At the r2SCAN+SOC level, Na4Li2PSb in Amm2 shows an electron effective mass m* of 0.16 m_e.